According to ωB97M-V//ωB97X-D3(BJ), I⁻ production by DEA to gas-phase SiHI with SiH as the neutral fragment (remark: not checked against measurements) has a minimum energy thermochemically required for the reaction at 0 K of 0.06 eV.
According to PBE0-D3(BJ)//ωB97X-D3(BJ), the gas-phase dissociative electron attachment e⁻ + Al(SiMe3)Cl → Al(SiMe3) + Cl⁻ (remark: not checked against measurements) has a minimum energy thermochemically required for the reaction at 0 K of 0.64 eV.
At the r²SCAN-D4//ωB97X-D3(BJ) level, F⁻ production by DEA to gas-phase WFCl₃ with WCl₃ as the neutral fragment (remark: not checked against measurements) shows a minimum energy thermochemically required for the reaction at 0 K of 1.96 eV.
At the B2GP-PLYP-D3(BJ)//ωB97X-D3(BJ) level, the gas-phase dissociative electron attachment e⁻ + WF6(SMe2) → WF5(SMe2)⁻ + F (remark: not checked against measurements) shows a minimum energy thermochemically required for the reaction at 0 K of 2.04 eV.
At the ωB97M-V//ωB97X-D3(BJ) level, dissociative electron capture by gaseous TiHF₂ to give TiHF⁻ and atomic fluorine (remark: not checked against measurements; a ground state's spin is unsure; spin-contaminated) shows a minimum energy thermochemically required for the reaction at 0 K of 5.65 eV.
At the CCSD(T)//ωB97X-D3(BJ) level, the gas-phase dissociative electron attachment e⁻ + BuPO3H2 → nBu + PO(OH)2⁻ (parent molecule: butylphosphonic acid) (remark: not checked against measurements) shows a minimum energy thermochemically required for the reaction at 0 K of 1.54 eV.
According to ωB97M-V//ωB97X-D3(BJ), the gas-phase dissociative ionization e⁻ + GeF4(py) → GeF3(py)⁺ + F + 2 e⁻ (py: pyridine) (remark: not checked against measurements) has a minimum energy thermochemically required for the reaction at 0 K of 11.43 eV.
According to CCSD(T)//ωB97X-D3(BJ), ion-pair production in the gas phase (e + SiCl(OSiH₃) → Si(OSiH₃)⁺ + Cl⁻ + e) (remark: not checked against measurements) has a minimum energy thermochemically required for the reaction at 0 K of 7.33 eV.
At the r²SCAN-D4//ωB97X-D3(BJ) level, the gas-phase electron-impact dissociative ionization PCl₂(SH) + e⁻ → SH⁺ + PCl₂ + 2e⁻ (remark: not checked against measurements) shows a minimum energy thermochemically required for the reaction at 0 K of 12.91 eV.
According to B2GP-PLYP-D3(BJ)//ωB97X-D3(BJ), the gas-phase dissociative electron attachment e⁻ + NbCl4(NHMe) → NbCl3(NHMe)⁻ + Cl (remark: not checked against measurements) has a minimum energy thermochemically required for the reaction at 0 K of 1.58 eV.
At the B2GP-PLYP-D3(BJ)//ωB97X-D3(BJ) level, the gas-phase ion-pair formation e⁻ + nBuSH → CH2CH2SH⁻ (as loosely held pieces) + C2H5⁺ + e⁻ (parent molecule: 1-butanethiol) (remark: not checked against measurements) shows a minimum energy thermochemically required for the reaction at 0 K of 9.68 eV.
At the ωB97M-V//ωB97X-D3(BJ) level, the gas-phase dissociative ionization e⁻ + SiMe(NEt2) → Si(NEt2)⁺ + CH3 + 2 e⁻ (remark: not checked against measurements) shows a minimum energy thermochemically required for the reaction at 0 K of 9.05 eV.
At the PBE0-D3(BJ)//ωB97X-D3(BJ) level, the reaction CH₃CF=CH₂(g) + e⁻ → CH₃CCH₂(g) + F⁻(g) (parent molecule: 2-fluoropropene) (remark: not checked against measurements) shows a minimum energy thermochemically required for the reaction at 0 K of 2.00 eV.
According to ωB97M-V//ωB97X-D3(BJ), the gas-phase dissociative electron attachment e⁻ + GaFCl2 → GaFCl⁻ + Cl (remark: not checked against measurements) has a minimum energy thermochemically required for the reaction at 0 K of 1.06 eV.
According to r²SCAN-D4//ωB97X-D3(BJ), Br⁻ production by DEA to gas-phase MoClBr₄ with MoClBr₃ as the neutral fragment (remark: not checked against measurements) has a minimum energy thermochemically required for the reaction at 0 K of -1.90 eV.
At the CCSD(T)//ωB97X-D3(BJ) level, the gas-phase dissociative electron attachment e⁻ + Os(OH)4 → Os(OH)3⁻ + OH (remark: not checked against measurements; a ground state's spin is unsure) shows a minimum energy thermochemically required for the reaction at 0 K of 1.80 eV.
According to r²SCAN-D4//ωB97X-D3(BJ), the gas-phase dissociative ionization e⁻ + Ni(C2Me2)(CO)3 → Ni(C2Me2)(CO)2 + CO⁺ + 2 e⁻ (C2Me2: 2-butyne) (remark: not checked against measurements) has a minimum energy thermochemically required for the reaction at 0 K of 14.49 eV.
According to B2GP-PLYP-D3(BJ)//ωB97X-D3(BJ), the gas-phase ion-pair formation e⁻ + Al(acac)2 → Al(acac)⁺ + acac⁻ + e⁻ (acac: acetylacetonato) (remark: not checked against measurements) has a minimum energy thermochemically required for the reaction at 0 K of 8.68 eV.
At the B2GP-PLYP-D3(BJ)//ωB97X-D3(BJ) level, the gas-phase dissociative ionization e⁻ + tBuNHNH2 → tBu⁺ + N2H3 + 2 e⁻ (parent molecule: tert-butylhydrazine) (remark: this method's mean absolute error is over its lab check's limit) shows a minimum energy thermochemically required for the reaction at 0 K of 9.36 eV.
At the PBE0-D3(BJ)//ωB97X-D3(BJ) level, the gas-phase dissociative ionization e⁻ + SiCl2(OiPr) → SiCl2⁺ + OiPr + 2 e⁻ (remark: not checked against measurements) shows a minimum energy thermochemically required for the reaction at 0 K of 12.57 eV.
At the B2GP-PLYP-D3(BJ)//ωB97X-D3(BJ) level, H⁻ production by DEA to gas-phase CF₃OCH₃ with CF₃OCH₂ as the neutral fragment (parent molecule: methyl trifluoromethyl ether) (remark: not checked against measurements) shows a minimum energy thermochemically required for the reaction at 0 K of 3.68 eV.
At the PBE0-D3(BJ)//ωB97X-D3(BJ) level, the gas-phase dissociative electron attachment e⁻ + HfCl3(OiPr) → HfCl3 + OiPr⁻ (remark: not checked against measurements) shows a minimum energy thermochemically required for the reaction at 0 K of 3.68 eV.
According to ωB97M-V//ωB97X-D3(BJ), the gas-phase dissociative electron attachment e⁻ + ZnEt2(NMe3) → ZnEt(NMe3)⁻ (as loosely held pieces) + C2H5 (remark: not checked against measurements) has a minimum energy thermochemically required for the reaction at 0 K of 2.32 eV.
According to CCSD(T)//ωB97X-D3(BJ), the gas-phase dissociative electron attachment e⁻ + BMe(OMe)2 → B(OMe)2⁻ + CH3 (remark: not checked against measurements) has a minimum energy thermochemically required for the reaction at 0 K of 3.99 eV.
According to B2GP-PLYP-D3(BJ)//ωB97X-D3(BJ), SiHClI⁺ formation from gas-phase SiHCl₂I (e⁻ + SiHCl₂I → SiHClI⁺ + Cl + 2e⁻) (remark: not checked against measurements) has a minimum energy thermochemically required for the reaction at 0 K of 12.04 eV.
According to r²SCAN-D4//ωB97X-D3(BJ), the gas-phase dissociative ionization e⁻ + SbCl2(OEt) → SbCl2 + OEt⁺ (rearranged) + 2 e⁻ (remark: not checked against measurements) has a minimum energy thermochemically required for the reaction at 0 K of 9.36 eV.
At the CCSD(T)//ωB97X-D3(BJ) level, the gas-phase ion-pair formation e⁻ + SiCl2(OH)2 → SiCl(OH)2⁺ + Cl⁻ + e⁻ (remark: not checked against measurements) shows a minimum energy thermochemically required for the reaction at 0 K of 8.53 eV.
At the PBE0-D3(BJ)//ωB97X-D3(BJ) level, the gas-phase dissociative ionization e⁻ + Mo(CO)2(PF3) → Mo(CO)2⁺ + PF3 + 2 e⁻ (remark: not checked against measurements) shows a minimum energy thermochemically required for the reaction at 0 K of 9.57 eV.
According to PBE0-D3(BJ)//ωB97X-D3(BJ), dissociative electron ionisation of an isolated SiF(OH)₂ molecule giving neutral Si(OH)₂, F⁺ and 2 outgoing electrons (remark: not checked against measurements) has a minimum energy thermochemically required for the reaction at 0 K of 22.00 eV.
According to r²SCAN-D4//ωB97X-D3(BJ), the NH₂⁻ + Nb DEA channel of gaseous Nb(NH₂) (remark: not checked against measurements) has a minimum energy thermochemically required for the reaction at 0 K of 3.23 eV.
According to ωB97M-V//ωB97X-D3(BJ), the gas-phase dissociative ionization e⁻ + MoCp2H2 → MoCpH2 + Cp⁺ + 2 e⁻ (remark: not checked against measurements) has a minimum energy thermochemically required for the reaction at 0 K of 13.21 eV.
At the B2GP-PLYP-D3(BJ)//ωB97X-D3(BJ) level, the gas-phase dissociative electron attachment e⁻ + InCpCl2 → InCl2⁻ + Cp (remark: not checked against measurements) shows a minimum energy thermochemically required for the reaction at 0 K of -1.03 eV.